DFT results

Q: What does r2SCAN give for NaI [Fm-3m] (at 0.5 GPa)?
A: The theoretical band gap is 4.61 eV.
Measurements on NaI (rock salt, Fm-3m) at ambient pressure find a band gap of 5.9 eV (mostly low-temperature values).

Q: What does revPBE+D3(BJ) give for Rb2BrCl [P4/mmm]?
A: The theoretical band gap is 4.74 eV.

Q: What does GW (G0W0@PBE) give for α-magnesium antimonide (uniaxial strain ε = -1.5% along [11-20])?
A: The theoretical band gap is 0.48 eV.
As measured, unstrained Mg3Sb2 (α, P-3m1) has a band gap of 0.82 eV (298 K).

Q: What does PBE give for defect chalcopyrite zinc gallium telluride [I-4]?
A: The theoretical band gap is 1.00 eV.
When it is measured, the band gap is 1.35 eV (defect chalcopyrite, 298 K, structure assignment uncertain).